Calculated properties

Compound & Symmetry & Case & Theory & Remark & Result \\
\hline
otherwise hydrogen-terminated Ge(110) surface & - & reaction CH3* + H* → CH4(g) (recombinative desorption) at two top atoms that face each other across a trough (Ge-CH3 and Sn-H), 1.36 nm² cell & transition-state theory on rev-vdW-DF2//r2SCAN+rVV10 & r2SCAN+rVV10 missed its lab check on barriers & log10 of the rate constant of crossing the barrier in s⁻¹ (from the start of the path, 300 °C) -2.7; log10 of the rate constant of crossing the barrier in s⁻¹ (from the start of the path, 400 °C) -0.4; log10 of the rate constant of crossing the barrier in s⁻¹ (from the start of the path, 500 °C) 1.4 \\
activated complex in the gas-phase protolytic reaction between TaF5 and PH3 that yields Ta(PH2)F4 and HF & - & singlet path & ωB97X-D3(BJ) & - & H-F distance (forming bond) 1.12 Å; H-F Mayer bond order (forming bond) 0.50 \\
Al diffusion along the Σ9 (221)[1-10] STGB in fcc Rh & - & - & RPBE & the same calculation in r2SCAN missed its lab check & activation energy including any defect formation (along [1-10]) 1.54 eV; activation energy including any defect formation (along [11-4]) 2.04 eV; activation energy in the easiest direction minus the bulk's -1.67 eV; activation energy in the easiest direction minus the bulk's, plus the segregation energy -1.74 eV \\
Ru on the Si site at the (112)[1-10] symmetric tilt grain boundary in C11b WSi2 & - & one solute atom per 0.82 nm² & RPBE & not checked against measurements; the solute relaxes over 1 Å off that site & segregation energy from a substitutional site in bulk WSi2 (negative if bound) (most stable site) -2.08 eV \\
amorphous oxide with a metal composition of In:Ga:Zn = 1:4:1 & - & Ga atom (bonded to 5 O; 3.03 Å from the defect) at an O vacancy holding two H (charge +2; as one H on metal and a hydroxyl; the missing O was bonded to 2 Ga and 1 Zn; nearest metals Ga at 1.8 Å, Ga at 1.9 Å, Zn at 2.6 Å, Ga at 2.9 Å and Ga at 3.7 Å) & HSE06 on r2SCAN geometries & such values missed their lab check; a learned potential made the glass & quadrupole coupling C_Q of ⁷¹Ga -8.0 MHz \\
amorphous In-Ga-Zn oxide (In:Ga:Zn = 2:1:3) & - & O atom (bonded to 1 In and 2 Zn; 2.81 Å from the defect) at interstitial H (charge -1; as a hydroxyl; nearest metals Zn at 2.2 Å, In at 2.4 Å, In at 2.6 Å, Zn at 2.7 Å and Zn at 2.8 Å) & HSE06 on r2SCAN geometries & such values missed their lab check; a learned potential made the glass; it may ionize in a larger cell; metals trap two of the electrons, and in HSE06 such forms are almost never as stable as charge +1 & quadrupole coupling C_Q of ¹⁷O 4.19 MHz \\
an extra Rh atom in amorphous Ta2O5 & - & charge -1, Fermi level at mid-gap, mean over cells' lowest sites & DD-PBE0 on r2SCAN geometries & not checked against measurements; a learned potential made the glass & solution energy (against a free Rh atom) -1.20 eV \\
V_Ga near the interface of Si3N4 on the polar faces of Al0.25Ga0.75N & - & 3.2 Å into the Al0.25Ga0.75N from interface 1, the metal face, (0001), of Al0.25Ga0.75N against Si3N4, at a site bonded to 4 N & HSE06 & one site in one model; the defect moves or rebonds away from this site; this method missed its lab check & transition level above valence band of Al0.25Ga0.75N (+4/+3) 0.16 eV; transition level below conduction band of Al0.25Ga0.75N (+4/+3) 3.56 eV; transition level above valence band of amorphous Si3N4 (+4/+3) -0.62 eV; transition level below conduction band of amorphous Si3N4 (+4/+3) 5.06 eV; transition level above valence band of Al0.25Ga0.75N (+3/0) 0.99 eV; transition level below conduction band of Al0.25Ga0.75N (+3/0) 2.73 eV \\
H atom trapped in an O vacancy in amorphous In-Ga-Sn-Zn oxide (In:Ga:Sn:Zn = 2:1:1:2) & - & - & DD-PBE0 & a learned potential made the glass; not checked against measurements; leaves out levels buried in the valence band; some of its traps are shallow in r2SCAN, and may ionise in a larger cell & standard deviation over sites of the filled Kohn-Sham defect level (charge -1) 0.39 eV \\
β-Si3N4(0001) with 6.0 NH2 and 6.0 NH per nm² & - & reaction N-SiH2(NHtBu)* + H → N-SiH2* + tBuNH2 (ligand's removal by a hydrogen atom; following N-H* + SiH2(NHtBu)2 → N-SiH2(NHtBu)* + tBuNH2; the grafted Si is bonded to one NH of the surface), 1.50 nm² cell & HSE06-D3(BJ)//r2SCAN+rVV10 with a ωB97M-V cluster correction & not checked against measurements; no other adsorption site was searched & adsorption energy before reaction (negative if bound) 0.05 eV \\
NiAl & Pm-3m & Sb migration by the vacancy mechanism, on Al's site, paired with a vacancy of Al & PBEsol on r2SCAN geometries & not checked against measurements; in the lowest pair an atom of Ni has filled the Al vacancy and left its own site empty & solute-vacancy binding energy (positive if they attract) 0.66 eV \\
clean Ta(110) & - & ordered monolayer of the carboxylic acid C5H10O2 (R-COOH → RCOO* + ½ H2, R = butyl), 3.72 molecules per nm², 2 per cell & BEEF-vdW on rev-vdW-DF2 geometries & this kind of calculation missed its lab check; such changes were mostly too negative; a carboxylate has bent over, and binds through its carbon too & change in work function on coating -1.26 eV \\
GaAs & - & oxygen substituting for arsenic neighboring sulfur substituting for arsenic, charge +1, spin 1/2, about Cs symmetry, nucleus: As with 4 Ga at 2.43 to 2.46 Å, 6.19 Å from the atom with the most spin & HSE06 & this charge is never the stable one & quadrupole coupling eQVzz/h of ⁷⁵As 20.0 MHz; field-gradient asymmetry η 0.05; net spin on the atom (in its Voronoi cell) 0.012 electrons; net s spin on the atom (in its PAW sphere) 0.001 electrons; net p spin on the atom (in its PAW sphere) 0.006 electrons \\
additional indium atom in the amorphous Zr2Al2O7 matrix & - & charge +1, mean over cells' lowest sites & r²SCAN & this method missed its lab check; a learned potential made the glass & distance from In to its nearest atom 2.21 Å \\
the reaction Al(hfac)* → Al* + hfac* on Cu(111) & - & hfac: hexafluoroacetylacetonate & rev-vdW-DF2 & this method missed its lab check; the top lies below the separated reactants or products & activation barrier from the adsorbed reactant 2.08 eV \\
hydroxylated anatase TiO2(001), with 4.7 terminal OH per nm² & - & Ti atom (in HI2OTi; bonded to O and 2 I, and to 2 O of the surface) of the adsorbed product of the step O-TiI3* + H2O → O-TiI2(OH)* + HI (earlier: TiI4 binds at O-H and loses I as HI), coverage 0.78 per nm² & HSE06 ΔSCF on r2SCAN+rVV10 geometries & not checked against measurements; the real surface's full reconstruction is left out; the product may have lower forms; less sure for a transition metal in a compound & core-level Ti 2p3/2 binding-energy shift (relative to Ti bonded to 4 I in gaseous titanium tetraiodide) -0.28 eV \\
gas-phase ion-pair formation e⁻ + triaz → CH3CHNNNCH(CH3)2⁺ + CH3⁻ + e⁻ & - & parent molecule: the neutral radical of the 1,3-diisopropyltriazenido ligand & CCSD(T)//ωB97X-D3(BJ) & not checked against measurements & thermochemical threshold energy at 0 K 9.26 eV \\
[Ge(C2O4)3]²⁻(aq) & - & octahedral, singlet, ligand bound by 6 carboxyl O; ligand, in any protonation state: oxalate & ωB97M-V/SMD//B3LYP-D4 with 12 explicit outer waters & - & total intrinsic atomic orbital charge on the outer waters -0.32 e \\
VN & P-6m2 & vacancy-mediated migration of nickel, on N's site, paired with a vacancy of N, rich limits set by the pure elements or spontaneous vacancies, ignoring other compounds & optB86b-vdW on r2SCAN geometries & the same calculation in r2SCAN missed its lab check; a lower path may be missing; diffusion in real samples may be far faster & activation energy of diffusion with equilibrium vacancies (V-rich) 3.41 eV; activation energy of diffusion with equilibrium vacancies (N-rich) 6.15 eV \\
α-cristobalite SiO2(101) with 4.9 single silanols per nm² & - & band of the antisymmetric Hf-Cl stretch of Cl bonded to Hf (one mode per cell) at the reacting site after the step Sn-O-H* + HfCl4 → Sn-O-HfCl3* + HCl (earlier: SnCl4 binds at O-H and loses Cl as HCl, then H2O replaces the grafted group's Cl with OH, releasing HCl (three times)), 1.6 nm² cell & PBEsol & such values missed their lab check in r2SCAN+rVV10; the product may have lower forms; less sure, as it couples to atoms that were held & harmonic wavenumber 311 cm-1 \\
ZrHfO4 & Pc & aluminum substituting for hafnium neighboring silicon substituting for hafnium, polar orthorhombic phase, Hf and Zr in alternate (001) planes, charge 0, spin 1/2, about C1 symmetry, nucleus: Al with 6 O at 1.83 to 2.08 Å, part of the defect, 1.83 Å from the atom with the most spin & DD-PBE0 on HSE06 geometries & a lower, rearranged state exists & quadrupole coupling eQVzz/h of ²⁷Al -7.72 MHz; net spin on the atom (in its Voronoi cell) -0.009 electrons \\
amorphous In-Ga oxide (In:Ga = 1:2) & - & O atom (bonded to 1 In and 3 Ga; to 1 In and 2 Ga without the defect; 3.81 Å from the defect) at an O vacancy (charge +2; the missing O was bonded to 3 In and 1 Ga; nearest metals Ga at 2.3 Å, In at 2.3 Å, In at 2.4 Å, In at 2.7 Å and Ga at 2.9 Å) & HSE06 on r2SCAN geometries & such values missed their lab check; a learned potential made the glass; the sign means little, as η is near 1 & quadrupole coupling C_Q of ¹⁷O 3.18 MHz \\
an O vacancy near the interface of monoclinic ZrO2(001) on amorphous SiO2 & - & 5.9 Å into the monoclinic ZrO2 from interface 2, at a site bonded to 3 Zr & r²SCAN & one site in one model; one charge is only metastable; the same calculation in HSE06 missed its lab check & transition level above valence band of monoclinic ZrO2 (0/-1) 4.23 eV; transition level above valence band of monoclinic ZrO2 (-1/-2) 4.37 eV \\
W & Im-3m & O-O pair (interstitial O), 108-site supercell, 2.19 Å apart, sharing 2 host neighbours, each O beside 4 W & RPBE on rescaled r2SCAN geometries & not checked against measurements; the interaction reaches far, so further shells and periodic images may matter & binding energy (positive if they attract) 1.029 eV \\